Computed values

Within transition-state theory on HSE06-D3(BJ)//r2SCAN+rVV10, the reaction O-[C3H9Si]* + WCl5 → O-WCl4* + [C3H9Si]Cl at a full inhibitor layer of (dimethylamino)trimethylsilane (bound by SiMe3(NMe2) + H* → SiC3H9* + C2H7N; 2.8 per nm²) on a-SiO$_{2}$ with a surface OH coverage of 4.1 per nm² (1.45 nm² cell, gas at 10 Pa) (remark: not checked against measurements; one patch of a glass that a learned potential made; the slab has a lower form; with estimated vibrations) is found to have an Arrhenius activation energy for reaction from the adsorbed state (400 °C) of 2.01 eV, a base-10 logarithm of the unimolecular rate constant from the adsorbed state in s⁻¹ at 400 °C of -2.5, a decadic logarithm of the reverse reaction rate constant, k in s⁻¹, at 400 °C of 5.6 and a log10 of the reactive uptake coefficient at 400 °C of -14.8.